DFT results

r2SCAN ΔSCF gives the point defect Rh_C in diamond (carbon) (charge -1, atom: Rh with 10 C at 1.82 to 2.56 Å, part of the defect) (remark: such values missed their lab check, which had only other elements; the ground state's spin is unsure; one k-point can split like atoms by about 0.3 eV) a core-level Rh 3d binding-energy shift (relative to Rh on C's site at charge +1) of -3.78 eV, an initial-state part of the Rh 3d shift (relative to Rh on C's site at charge +1) of -3.89 eV and a final-state (screening) part of the Rh 3d shift (relative to Rh on C's site at charge +1) of 0.11 eV.